Calculated properties

Compound, Space group, Theory, Remark, ΔH_f [eV/atom]
Sc8S5O7, C2, DFT (PBEsol), -, -2.79
Y2Cu3Zn, Cm, DFT (PBEsol), -, -0.29
MgRuPb2O6, C2/m, HSE06 hybrid DFT, doubtful, -1.27
Li2AcBS4, I-42m, r2SCAN meta-GGA, -, -1.56
B5N2SbPAs, Cm, HSE06 hybrid DFT, -, 0.07
CaZrCo2, P4/mmm, PET-OMat-S (machine-learned potential), -, -0.06
IrCuZn4Si2, P-6m2, PET-OMAD-S (machine-learned potential), -, -0.16
MnCoAl, P4/nmm, WC, doubtful: it includes the strain energy of another functional's geometry, -0.29